Simulation summary

beta-Si3N4 (P63/m), interstitial Zn, neutral, 1e20 defects/cm³, averaged over directions
functional: HSE06 (partly with r²SCAN force constants) + T-matrix and Boltzmann transport
remark: the same calculation in r2SCAN missed its lab check; this method makes the pure crystal's conductivity far too high; rough, as an atom is too loosely held to be harmonic
κ_L at 200 K: 170 W/m-K
κ_L at 400 K: 89.0 W/m-K
κ_L at 600 K: 60.5 W/m-K